r2SCAN gives Ca₂Nb₂O₇ in C2/m, #12 a high-frequency relative permittivity of 3.37, a frequency of the lowest-lying optic mode at the zone centre of 81 cm^-1 and a top of the phonon spectrum at Γ with the LO–TO correction applied of 929 cm^-1.